| Compound | Case | Method | Remark | Result |
|---|---|---|---|---|
| unsupported (001) nanosheet comprising 6 cationic layers of orthorhombic Pca21-Hf$_{0.5}$Zr$_{0.5}$O$_2$ | polar axis c, Hf and Zr in alternate planes, with 1 × (3 O replaced by 2 N) on each face per 26 Å² cell, faces named by its polarization as cut | r²SCAN+rVV10 | not checked against measurements; the film left that phase as it relaxed, and what it became depends on the search | excess energy normalised to surface area, averaged over both sides, taking the crystal and free NH$_3$ and H$_2$O at 0 K as zero 5.363 J/m^2; E$_{rel}$ w.r.t. bulk monoclinic P21/c, NH$_3$(g) and H$_2$O(g) at 0 K 1514.6 meV per cation; vacuum level of the positively polarized surface relative to the negatively polarized surface 0.22 eV |
| unsupported (111) nanosheet comprising 8 cationic layers of orthorhombic Pca21-HfO$_2$ | polar axis c, in-plane lattice relaxed, with areas as cut, bare | PBEsol on r²SCAN+rVV10 geometries | not checked against measurements; includes the effect of the field from its faces' net charge | slab energy in excess of the bulk crystal divided by the total area of both surfaces 1.519 J/m^2; E − E(bulk monoclinic P21/c) 326.2 meV per cation |
| unsupported (010) nanosheet comprising 2 cationic layers of orthorhombic Pca21-ZrO$_2$ | polar axis c, bare | one-shot HSE06 on r²SCAN+rVV10 orbitals and geometries | not checked against measurements; the film left that phase as it relaxed, and what it became depends on the search | slab energy in excess of the bulk crystal divided by the total area of both surfaces 1.159 J/m^2; E − E(bulk monoclinic P21/c) 1031.9 meV per cation |
| wurtzite ZnO (0001) slab model (space group P63mc, 3 cation layers, no substrate) | bare, faces named by its polarization as cut | PBEsol on r²SCAN+rVV10 geometries | not checked against measurements; the film left that phase as it relaxed, and what it became depends on the search | slab energy in excess of the bulk crystal divided by the total area of both surfaces 0.919 J/m^2; energy relative to bulk wurtzite (P63mc) 345.5 meV per cation; vacuum level of the positively polarized surface relative to the negatively polarized surface -0.01 eV |
| wurtzite GaN (0001) slab model (space group P63mc, 10 cation layers, no substrate) | bare | LDA on r²SCAN+rVV10 geometries | not checked against measurements; the relaxation didn't fully converge; unsure, as the film's gap is nearly or fully closed in r2SCAN+rVV10; includes the effect of the field from its faces' net charge | slab energy in excess of the bulk crystal divided by the total area of both surfaces 3.278 J/m^2; energy relative to bulk wurtzite (P63mc) 359.4 meV per cation |